Calculated properties

Formula & Space group & System & Theory & Remark & Result \\
\hline
K$_{2}$PtS$_{2}$ & C2/m, No. 12 & point defect Ga$_{Pt}$, substitution level 1/7 & DFT (LDA) & - & cell length a 7.778 Å; b 9.187 Å; c lattice constant 3.583 Å; mean dopant–neighbour distance over the 4 closest atoms 2.344 Å; atomic volume change ΔΩ/Ω$_{0}$ 0.762 % \\
MnIrBr6 & C2/c, No. 15 & - & vdW-DF-cx & - & total magnetic moment per atom 0.50 μ_B/atom \\
TaNbP$_{2}$ & Pmm2, No. 25 & - & DFT (r2SCAN) & - & cell length a 3.330 Å; b 3.330 Å; c lattice constant 11.43 Å; density 8.802 g/cm^3; average nearest-neighbor distance 2.531 Å; separation of the closest pair of atoms 2.527 Å \\
ZrTiS6 & Pm & sheet, 1 layer & DFT (LDA) & doubtful & electron affinity (EA) 5.48 eV \\